Formula & Space group & Case & Functional & Mean transverse strain [%] \\
\hline
PbCdSe2 & R-3m & -1% uniaxial strain along [0001] & DFT-r2SCAN & 0.341 \\